Computed values

interstitial B at the (111) twin boundary in MnP-type NiSi, most stable site, one solute atom per 1.14 nm² | r2SCAN | solute-to-nearest-Ni distance for the B solute 2.00 Å | solute-to-nearest-Si distance for the B solute 2.11 Å | net atomic charge of the B solute (Bader) -0.72 e | boron solute atomic volume from Voronoi analysis 9.0 Å³